First-principles data

| crystal | system | method | remark | log10 uptake rate on Mo(110) minus log10 uptake rate on TiO2 at 250 °C | log10 uptake rate on Mo(110) minus log10 uptake rate on TiO2 at 400 °C | log10 uptake rate on Mo(110) minus log10 uptake rate on TiO2 at 550 °C |
|---|---|---|---|---|---|---|
| pair of bare Mo(110) and, as its reference, amorphous TiO2 with 4.1 OH/nm² | initial uptake of MoO2Cl2 after the inhibitor 3-hexyne (100 Pa; a full layer wherever it stays), p_precursor = 10 Pa | transition-state theory on rev-vdW-DF2//r2SCAN+rVV10 (no better than guessing on published processes) | this method missed its lab check on sticking probabilities; first steps on ideal surfaces, not a film's selectivity; one patch of a glass that a learned potential made; this approach missed its lab check on selectivity; uptake on Mo(110) is rough; uptake on TiO2 is rough | -7.7 | -6.6 | -5.5 |